DFT results

rev-vdW-DF2 with spin-orbit coupling run on bilayer of WSSe (S-W-Se from the bottom) on WSSe (Se-W-S from the bottom) in AbA CbC stacking, bottom-up stacking notation, uppercase anions (remark: not checked against measurements) finished: energy of the valence band top at the Gamma point measured from the vacuum level above = -4.746 eV, layer 1 character of the valence-band maximum (bottom layer = 1) = 50 %, layer 2 character of the valence-band maximum (bottom layer = 1) = 50 %, vacuum-aligned CBM at fractional position 0.55 along Γ→K (top-side vacuum reference) = -3.686 eV, share of the CBM partial charge density in layer 1 from the bottom = 50 %, share of the CBM partial charge density in layer 2 from the bottom = 50 %
r2SCAN run on single Al impurity atom in glassy SiOₓ with x = 1.75, q = +3, midgap Fermi level, mean over the most stable site in each supercell (remark: not checked against measurements; the glass is a bond-switching model) finished: solution energy relative to bulk Al = 6.11 eV, solution energy relative to a free aluminum atom = 2.53 eV
r2SCAN run on C interstitial at the asymmetric Σ27 (1 -4 1)/(-11 -4 5) grain boundary in bcc Mo (θ = 35.4°), number 14 of 67 candidate sites, most stable first, ranked by a machine-learned force field, solute areal density 0.79 nm⁻² finished: closest C-Mo approach = 2.03 Å, Q_Bader of solute C = -1.47 e, V_Vor of solute C = 10.6 Å3
r2SCAN run on amorphous In-Ga-O with In:Ga = 3:1, O atom (bonded to 3 In at 2.07 to 2.26 Å), defect-free, melt-quenched sample 2 (remark: such values missed their lab check; a learned potential made the glass) finished: ¹⁷O C_Q = 2.47 MHz, quadrupole asymmetry parameter η = 0.31